Calculated properties

According to rev-vdW-DF2, the reaction Ti(CH2)Cl3* → TiCl3* + CH2* on N/Ti-terminated TiN(100) (remark: an earlier saddle may be higher) has a length of the breaking Ti-C bond in the transition state of 3.60 Å, an abs(ν_imag) at the TS, rigid slab of 388 cm⁻¹, a Bader charge on the adsorbate in the transition state (net) of -0.50 e and a ZPE(TS) − ZPE(reactant state) of 0.02 eV.
At the rev-vdW-DF2 level, the reaction Ti(cyclo[CCHCHCHCH])Cl3* → TiCl3* + cyclo[CCHCHCHCH]* on Si-terminated C54-TiSi2(111) shows a length of the breaking Ti-C bond in the transition state of 3.08 Å, an abs(ν_imag) at the TS, rigid slab of 25 cm⁻¹, a Bader charge on the adsorbate in the transition state (net) of -1.12 e and a ZPE(TS) − ZPE(reactant state) of -0.07 eV.
At the rev-vdW-DF2 level, the reaction Ti(CH3)2Cp2* → Ti(CH3)Cp2* + CH3* on Al-terminated Al3Ti(110) (remark: it probably has a faster way to split; an earlier saddle may be higher) shows a length of the breaking Ti-C bond in the transition state of 3.38 Å, an abs(ν_imag) at the TS, rigid slab of 82 cm⁻¹, a Bader charge on the adsorbate in the transition state (net) of -0.86 e and a ZPE(TS) − ZPE(reactant state) of -0.07 eV.
At the rev-vdW-DF2 level, cleavage of the bond between Ti and the CH3CH(CH2)CH3 ligand in Ti(CH3CH(CH2)CH3)F3* giving TiF3* and CH3CH(CH2)CH3* on Al-terminated γ-TiAl(110) shows a length of the breaking Ti-C bond in the transition state of 3.69 Å, an abs(ν_imag) at the TS, rigid slab of 112 cm⁻¹, a Bader charge on the adsorbate in the transition state (net) of -2.29 e and a ZPE(TS) − ZPE(reactant state) of -0.08 eV.